Simulation summary

## Ti4GeSi3 (space group P21/m)
r²SCAN results
calculated band gap: 0.00 eV

## Er2HoNa3Te6 (space group C2/m)
r2SCAN+rVV10 results
nearest neighbours (Er–Te): 3.05 Å
nearest neighbours (Ho–Te): 3.06 Å
nearest neighbours (Na–Te): 3.20 Å

## Sr2Sn3Bi3 (space group P-62m), 119Sn Mössbauer spectrum
r2SCAN+rVV10 results
isomer shift against CaSnO3 or SnO2 (Sn): 2.73 mm/s
quadrupole splitting (Sn): 0.78 mm/s
field gradient Vzz (Sn): -9.28 ×10²¹ V/m²
field gradient's asymmetry (Sn): 0.31

## AlGa2Hf6 (space group P-62m)
r²SCAN results
states at the Fermi level per eV per atom of its element (Hf 5d): 0.96
states at the Fermi level per eV per atom of its element (Ga 4s): 0.012
states at the Fermi level per eV per atom of its element (Ga 4p): 0.20
states at the Fermi level per eV per atom of its element (Al 3p): 0.28

## PuSmSbI2 (space group P3m1)
r2SCAN+rVV10 results
formation energy: -1.41 eV/atom

## SrLiRb2Br5 (space group Cmc21)
HSE results
calculated least direct gap: 5.54 eV
calculated band gap with spin-orbit coupling: 5.38 eV
calculated least direct gap with spin-orbit coupling: 5.38 eV

## Zn5La4Sr (space group P4/mmm)
r²SCAN results
shear modulus: 25.7 GPa
Young's modulus: 64.6 GPa
Poisson ratio: 0.26
density: 5.97 g/cm³
hydrostatic bulk modulus: 44.0 GPa
universal anisotropy index: 0.42

## NiBaF5 (space group P212121)
r2SCAN+U results
Curie temperature: 18 K
mean field temperature: 41 K
Curie Weiss temperature: 41 K
magnon bandwidth: 42 meV
spin wave stiffness: 31 meV Å²
exchange stiffness: 0.13 pJ/m